Computed values

Li2HPS4 (P1) was studied in PET-OMAD-S (machine-learned potential), where its ΔE_f equals -0.68 eV per atom.
Cs2InCl5 (I4mm) was studied in GGA-PBEsol, where its calculated band gap E_g equals 3.54 eV.
The (0 0 1) surface plane of YNi2Zn4 (P42/mnm) (film 6.0 angstroms in thickness) was studied in GGA-PBEsol, where its work function Φ equals 4.09 eV.
Within HSE06 hybrid DFT, Ag substituting for Mn in τ-MnAl (P4/mmm) (1 in 16) (remark: doubtful) is found to have a substitutional energy of 0.21 eV.
Within HSE06 hybrid DFT, selenium replacing sulfur (site 2 of 3) in a sheet of W2S3Te (4.17% Se substitution) (remark: doubtful) is found to have a conduction band minimum below the vacuum level of 4.13 eV.
ZrSeS (Imma) was studied in HSE06 hybrid DFT, where its ΔE_f equals -1.64 eV per atom.
Hafnium replacing titanium in MgTi2Nb (P4/mmm) (on 1 of 16 sublattice sites) was studied in r2SCAN meta-GGA, where its density of states within about 0.4 eV of the Fermi energy equals 1.228 states/eV per atom.
Within r2SCAN meta-GGA, sulfur replacing antimony (6-fold site) in super-Cmcm InSb (on 1 of 12 sublattice sites) is found to have a substitutional energy of -0.92 eV.